First-principles data

Compound, Symmetry, System, Method, Remark, Result
InGaO2, #156, -, DFT-PBE, doubtful, DOS near EF (about ±0.2 eV) 0.124 states/eV per atom
CsLaTi2Se6, #187, fixed CsLaZr2Se6 cell, DFT-PBE, -, DOS near EF (about ±0.2 eV) 0.316 states/eV per atom
ScBi2TiO6, #146, ε_biax = -4.5% in the (0001) plane, DFT-PBEsol, -, DOS near EF (about ±0.2 eV) 0.528 states/eV per atom
Cu2ZrP2, P-3m1, -0.8% biaxial strain in the (0001) plane, DFT (LDA), -, DOS near EF (about ±0.2 eV) 0.145 states/eV per atom; energy difference ΔE with respect to the unstrained lattice 1.670 meV atom⁻¹; mean in-plane normal stress in the tension-positive convention -2.287 GPa
Zn2SeTe, P-6m2, -, rSCAN, -, DOS near EF (about ±0.2 eV) 0.189 states/eV per atom; avg. Fermi velocity vF 4.844 10⁵ m/s
Co2RuCu, P-6m2, -, DFT (r2SCAN), -, DOS near EF (about ±0.2 eV) 0.919 states/eV per atom; avg. Fermi velocity vF 2.839 10⁵ m/s; spin polarization near the Fermi level -9.40 %; maximum local spin moment 1.787 Bohr magnetons
PdTe2, P-3m1, -, DFT (r2SCAN), -, DOS near EF (about ±0.2 eV) 0.475 states/eV per atom
Hf3Zr2N5, #166, uniaxially strained by +3% along [010], DFT-PBE, -, DOS near EF (about ±0.2 eV) 0.319 states/eV per atom; energy difference ΔE with respect to the unstrained lattice 11.59 meV atom⁻¹; uniaxial stress (tension positive) 10.43 GPa
B2 RhMg, -, -, DFT-PBE, doubtful, DOS near EF (about ±0.2 eV) 0.598 states/eV per atom
Nb2W2Mo, #139, ε_biax = +4.5% in the (001) plane, DFT-PBE, -, DOS near EF (about ±0.2 eV) 0.603 states/eV per atom; energy difference ΔE with respect to the unstrained lattice 88.49 meV atom⁻¹; mean in-plane normal stress in the tension-positive convention 17.16 GPa
LiIrIn2, #225, -, MS2, -, DOS near EF (about ±0.2 eV) 0.375 states/eV per atom; avg. Fermi velocity vF 8.792 10⁵ m/s
BaGe, #63, -, PBE+D3(BJ), -, DOS near EF (about ±0.2 eV) 0.326 states/eV per atom; avg. Fermi velocity vF 3.911 10⁵ m/s
WC-type WN, -, -, DFT-PBEsol, -, DOS near EF (about ±0.2 eV) 0.491 states/eV per atom; avg. Fermi velocity vF 7.295 10⁵ m/s
MnCoSn2O6, R3, -1.2% biaxial strain in the (0001) plane, DFT-PBE, -, DOS near EF (about ±0.2 eV) 0.612 states/eV per atom; spin polarization near the Fermi level 97.08 %; maximum local spin moment 4.239 Bohr magnetons
Mn2Co4GeSb, R-3m, -, DFT-PBE, -, DOS near EF (about ±0.2 eV) 0.303 states/eV per atom; spin polarization near the Fermi level 57.24 %; maximum local spin moment 3.119 Bohr magnetons
Hf2Ti2Si3Ge, Pm, +1.8% shear strain between [001] and [010], DFT-PBE, -, DOS near EF (about ±0.2 eV) 0.284 states/eV per atom; energy difference ΔE with respect to the unstrained lattice 2.310 meV atom⁻¹; shear component of the stress tensor 2.499 GPa